Simulation summary

Ba$_{2}$Co$_{3}$S$_{5}$ (No. 65) / r²SCAN (remark: not the ground state; without LO-TO splitting) / top zone-centre optical mode: 372 1/cm
Pt7Ni2 (P-31m), +0.8% biaxial strain in the (11-20) plane / r²SCAN (remark: without LO-TO splitting) / top zone-centre optical mode: 196 1/cm
In2Al2NP3 (Pmm2) / PET-OMAD-S (machine-learned potential) (remark: without LO-TO splitting) / top zone-centre optical mode: 627 1/cm
V₂AgCu (P4mm) / PET-MAD-S 1.6 (machine-learned potential) (remark: without LO-TO splitting) / top zone-centre optical mode: 307 1/cm
Li2GaO2F (P-3m1) / GGA-PBEsol (remark: without LO-TO splitting) / top zone-centre optical mode: 625 1/cm
AlB$_{3}$N$_{4}$ (No. 215), under 4 GPa pressure / r²SCAN (remark: without LO-TO splitting) / top zone-centre optical mode: 1057 1/cm
AuHf$_{3}$Ru$_{2}$ (No. 123) / r²SCAN (remark: without LO-TO splitting) / top zone-centre optical mode: 199 1/cm
AgAu$_{6}$Li (No. 65), uniaxially strained by +1.5% along [010], zero transverse strain / GGA-PBEsol (remark: without LO-TO splitting) / top zone-centre optical mode: 282 1/cm
Au$_{4}$RhSc (No. 12) / GGA-PBEsol (remark: without LO-TO splitting) / top zone-centre optical mode: 224 1/cm
Al$_{4}$AsSb$_{3}$ (No. 156), uniaxial strain ∥ [0001]: -1.5% / GGA-PBEsol (remark: without LO-TO splitting) / top zone-centre optical mode: 357 1/cm
Hf2CS (R3m) / SevenNet-l3i5 (machine-learned potential) (remark: without LO-TO splitting) / top zone-centre optical mode: 614 1/cm
C$_{3}$HfW$_{2}$ (No. 164) / SevenNet-l3i5 (machine-learned potential) (remark: without LO-TO splitting) / top zone-centre optical mode: 611 1/cm
Cu$_{2}$HgS$_{4}$Si (No. 7), strained +4.5% in shear between [001] and [010] / HSE (remark: without LO-TO splitting) / top zone-centre optical mode: 525 1/cm
Al$_{5}$AsP$_{2}$Sb$_{2}$ (No. 160) / PET-OMat-S (machine-learned potential) (remark: without LO-TO splitting) / top zone-centre optical mode: 426 1/cm
TiGe (P213) / HSE (remark: without LO-TO splitting) / top zone-centre optical mode: 305 1/cm
SiSn (No. 8), under 3 GPa pressure / PET-OMat-S (machine-learned potential) (remark: without LO-TO splitting) / top zone-centre optical mode: 464 1/cm
AsF$_{6}$Tl (No. 148), (11$\bar{2}$0) biaxial strain, ε = -3% / GGA-PBEsol (remark: without LO-TO splitting) / top zone-centre optical mode: 649 1/cm
Al$_{2}$Fe$_{7}$ (No. 164), (0001) biaxial strain, ε = +1.2% / r²SCAN (remark: without LO-TO splitting) / top zone-centre optical mode: 342 1/cm
Hg2Zn4S3Se3 (P3m1) / PET-OMAD-S (machine-learned potential) (remark: without LO-TO splitting) / top zone-centre optical mode: 326 1/cm
BiO$_{2}$ (No. 15), uniaxially strained by -2.4% along [100], zero transverse strain / PET-OMat-S (machine-learned potential) (remark: without LO-TO splitting) / top zone-centre optical mode: 647 1/cm
Al$_{2}$Ga$_{3}$N$_{3}$P$_{2}$ (No. 160) / PET-MAD-S 1.6 (machine-learned potential) (remark: without LO-TO splitting) / top zone-centre optical mode: 711 1/cm
D019 Co$_{3}$W (No. 194), (10$\bar{1}$0) biaxial strain, ε = +1.5% / r²SCAN (remark: without LO-TO splitting) / top zone-centre optical mode: 303 1/cm
Cd$_{3}$MgSeTe$_{3}$ (No. 25), uniaxially strained by +2% along [010], zero transverse strain / GGA-PBEsol (remark: without LO-TO splitting) / top zone-centre optical mode: 256 1/cm
CdSnTe$_{2}$ (No. 156), (0001) biaxial strain, ε = +1.5% / rVV10 (remark: without LO-TO splitting) / top zone-centre optical mode: 159 1/cm